{"compound": "ferroelectric LiTaO₃", "space_group": "R3c, #161", "system": "(101̄0) biaxial strain, ε = +1.6%", "method": "LDA", "mean electronic relative permittivity": 5.055, "long-wavelength refractive index (mean over directions)": 2.248, "lab value": "unstrained LiTaO3 (R3c): electronic permittivity 4.73 (single crystal, at 500 nm, in the basal plane, square of index near 500 nm, not long-wavelength limit), refractive index 2.18"}
{"compound": "rock-salt SrSe", "method": "r²SCAN", "mean lattice thermal conductivity at 300 K [W/(m K)]": 16.24, "mean lattice thermal conductivity at 300 K with a single isotope of each element [W/(m K)]": 17.52}
{"compound": "W-Nb-Mo compound WNbMo₃", "space_group": "R3m, #160", "method": "MACE-MPA-0 (machine-learned potential)", "shear modulus (Hill average) [GPa]": 118.6, "Young's modulus (Hill average) [GPa]": 316.2, "elastic constant C11 [GPa]": 466.9, "elastic constant C12 [GPa]": 229.5, "elastic constant C13 [GPa]": 255.6, "elastic constant C33 [GPa]": 430.9}
{"compound": "vanadium nitride V₈N", "space_group": "Fm3̄m, #225", "method": "HSE", "density of states within about 0.2 eV of the Fermi level [states/eV per atom]": 0.978}